First-principles data

- Li-Ag-Cd compound LiAg2Cd in Fm-3m, (110)-oriented surface, d_slab = 7.0 Å: DFT (PBE) (remark: doubtful) density of states within about 0.2 eV of the Fermi level 0.385 states/eV per atom
- Mn-Fe-Ni compound MnFeNi in P3m1: DFT (r2SCAN) density of states within about 0.2 eV of the Fermi level 1.186 states/eV per atom, mean Fermi velocity 2.943 10⁵ m/s
- Pt2Se3Te in P3m1: PBE+D3(BJ) density of states within about 0.2 eV of the Fermi level 0.305 states/eV per atom
- (10-10) hexagonal Laves phase ZrOs2 surface, d_slab = 13.4 Å: DFT (PBEsol) density of states within about 0.2 eV of the Fermi level 1.136 states/eV per atom
- MnZn in Pm-3m: LDA (VWN) density of states within about 0.2 eV of the Fermi level 0.605 states/eV per atom, mean Fermi velocity 2.773 10⁵ m/s, spin polarisation near the Fermi level -63.25 %, largest spin moment on one atom 2.690 μB [lab value: Mn0.50Zn0.50 (alloy, β1, CsCl type, Pm-3m): ordered moment 3.4 μB (for Mn, canted, total Mn moment, neutron diffraction)]
- SnSi4C3Ge2 in P3m1: DFT (PBEsol) density of states within about 0.2 eV of the Fermi level 0.149 states/eV per atom
- LaRhGe3 in I4mm: DFT (LDA) density of states within about 0.2 eV of the Fermi level 0.321 states/eV per atom
- (100) CSi2 surface in Imm2, d_slab = 4.8 Å: DFT (PBE) density of states within about 0.2 eV of the Fermi level 0.527 states/eV per atom